Compound	Symmetry	System	Functional	Remark	Result
rhombohedral La2BiS (11-20)	R-3m	10.9 Å thick	r2SCAN+SOC	-	electronic density of states near the Fermi level (within about 0.2 eV) 0.455 states/eV per atom
hexagonal Y3NiIn5	P-62m	-	r2SCAN meta-GGA	-	electronic density of states near the Fermi level (within about 0.2 eV) 0.317 states/eV per atom
tetragonal Zr4Ag3 (100)	I4/mmm	8.4 Å thick	r2SCAN meta-GGA	-	electronic density of states near the Fermi level (within about 0.2 eV) 0.997 states/eV per atom
tetragonal ScFeC2	P4/nmm	-	MGGAC	-	electronic density of states near the Fermi level (within about 0.2 eV) 0.413 states/eV per atom; electron spin polarization in an energy window around EF -21.80 %; largest local spin magnetic moment μ_spin 2.260 Bohr magnetons
monoclinic Ba2PtAs2 (010)	C2/m	8.5 Å thick	r2SCAN meta-GGA	-	electronic density of states near the Fermi level (within about 0.2 eV) 0.450 states/eV per atom
Ta4NbC5	I4/m	(001) surface, 8.9 Å film	r2SCAN+SOC	doubtful	electronic density of states near the Fermi level (within about 0.2 eV) 0.270 states/eV per atom
CoPd2	I4/mmm	(001) surface, 16.6 Å film	SOGGA	-	electronic density of states near the Fermi level (within about 0.2 eV) 1.087 states/eV per atom; electron spin polarization in an energy window around EF -67.17 %; largest local spin magnetic moment μ_spin 2.068 Bohr magnetons
WHg2TlF6	Immm	(010) surface, 7.8 Å film	r2SCAN+SOC	-	electronic density of states near the Fermi level (within about 0.2 eV) 1.054 states/eV per atom
tetragonal CrB	-	-	GGA-PBEsol	-	electronic density of states near the Fermi level (within about 0.2 eV) 0.524 states/eV per atom
monoclinic BaIrCu (100)	C2/m	15.9 Å thick	rVV10	-	electronic density of states near the Fermi level (within about 0.2 eV) 0.465 states/eV per atom
CaMg6Y2	P6/mmm	(10-10) surface, 15.6 Å film	optB88-vdW	-	electronic density of states near the Fermi level (within about 0.2 eV) 1.044 states/eV per atom
orthorhombic BaAuGa2 (001)	Cmcm	10.8 Å thick	WC	-	electronic density of states near the Fermi level (within about 0.2 eV) 0.556 states/eV per atom
Sr2Cu	-	(110) film, about 8 Å thick, with Au for the outermost Cu	DFT-LDA	-	electronic density of states near the Fermi level (within about 0.2 eV) 1.081 states/eV per atom
monoclinic Ti3Ta2C4 (001)	C2/m	13.0 Å thick	GGA-PBEsol	-	electronic density of states near the Fermi level (within about 0.2 eV) 0.514 states/eV per atom
rhombohedral FeCoNi3 (11-20)	R3m	8.6 Å thick	DFT-LDA	-	electronic density of states near the Fermi level (within about 0.2 eV) 1.231 states/eV per atom; electron spin polarization in an energy window around EF -63.96 %; largest local spin magnetic moment μ_spin 2.997 Bohr magnetons
tetragonal SrAu2Zn2 (100)	P4/nmm	6.8 Å thick	GGA-PBEsol	doubtful: the k-mesh, or the interpolation on it, may be too coarse	electronic density of states near the Fermi level (within about 0.2 eV) 0.371 states/eV per atom
Ba2SrZn	-	(110) film, about 8 Å thick	vdW-DF2	-	electronic density of states near the Fermi level (within about 0.2 eV) 1.338 states/eV per atom
orthorhombic Ba2Sr3Pd (100)	Immm	8.8 Å thick	r2SCAN+rVV10	-	electronic density of states near the Fermi level (within about 0.2 eV) 0.959 states/eV per atom
monoclinic HgSn3SbAs (100)	P21/m	8.7 Å thick	BLYP	-	electronic density of states near the Fermi level (within about 0.2 eV) 0.365 states/eV per atom
tetragonal GaBi2 (110)	I4/mmm	13.2 Å thick	r2SCAN meta-GGA	-	electronic density of states near the Fermi level (within about 0.2 eV) 0.379 states/eV per atom
Pd2Ni6N	-	slab cut parallel to the (111) plane, thickness ≈ 8 Å, indices referred to the ordered cell, Co substituted for the outermost Ni	HSE06 hybrid DFT	-	electronic density of states near the Fermi level (within about 0.2 eV) 0.208 states/eV per atom; electron spin polarization in an energy window around EF -20.51 %; largest local spin magnetic moment μ_spin 2.155 Bohr magnetons
trigonal LaGa2Ge2 (11-20)	P-3m1	6.6 Å thick	DFT-LDA	-	electronic density of states near the Fermi level (within about 0.2 eV) 0.305 states/eV per atom
monoclinic HfTaS2Se2	Cm	two-dimensional structure, 1-layer	HISS	-	electronic density of states near the Fermi level (within about 0.2 eV) 0.263 states/eV per atom
monoclinic La8Al2Ge (001)	C2/m	13.4 Å thick	r2SCAN+SOC	-	electronic density of states near the Fermi level (within about 0.2 eV) 0.945 states/eV per atom
ReO3	P6/mmm	(10-10) surface, 15.4 Å film	HSE12s+SOC	-	electronic density of states near the Fermi level (within about 0.2 eV) 0.173 states/eV per atom
tetragonal LaRhGa (100)	P4/nmm	4.3 Å thick	HSE12s	-	electronic density of states near the Fermi level (within about 0.2 eV) 0.877 states/eV per atom
MgScIr2Ga2	P-3m1	(11-20) surface, 6.5 Å film	optB88-vdW	-	electronic density of states near the Fermi level (within about 0.2 eV) 0.464 states/eV per atom
tetragonal Ta2NbGa2 (100)	P4/mbm	13.7 Å thick	HSE06 hybrid DFT	-	electronic density of states near the Fermi level (within about 0.2 eV) 0.446 states/eV per atom
Pd3In	Pmmn	-	r2SCAN meta-GGA	-	electronic density of states near the Fermi level (within about 0.2 eV) 0.368 states/eV per atom
monoclinic Ir3Ni7 (110)	C2/m	10.4 Å thick	HSE06 hybrid DFT	-	electronic density of states near the Fermi level (within about 0.2 eV) 0.786 states/eV per atom
CeFe2P2	I4/mmm	(100) surface, 5.7 Å film	r2SCAN meta-GGA	-	electronic density of states near the Fermi level (within about 0.2 eV) 1.570 states/eV per atom
monoclinic Co2PdNi6 (001)	C2/m	14.2 Å thick	r2SCAN meta-GGA	-	electronic density of states near the Fermi level (within about 0.2 eV) 1.060 states/eV per atom; electron spin polarization in an energy window around EF -74.01 %; largest local spin magnetic moment μ_spin 2.043 Bohr magnetons